formula; case; theory; remark; net s spin on the atom (in its PAW sphere) [electrons]; net p spin on the atom (in its PAW sphere) [electrons]; net d spin on the atom (in its PAW sphere) [electrons]
amorphous InGaZnO4 with a low mass density of 4.75 g cm⁻³; "In atom (neighbours O at 2.09, 2.11, 2.14, 2.14 and 2.29 Å; nearest metal Ga at 3.08 Å; 3.05 Å from the defect) at an O vacancy holding two H (charge +1; as H2; the missing O was bonded to 1 Ga and 2 Zn; nearest metals Ga at 1.8 Å, Zn at 2.6 Å, Zn at 2.8 Å, In at 3.1 Å and Ga at 3.7 Å)"; LAK on r²SCAN geometries; "a learned potential made the glass; the structure isn't a minimum in HSE06; this form is never the stable one in HSE06"; -0.001; -0.003; 0.001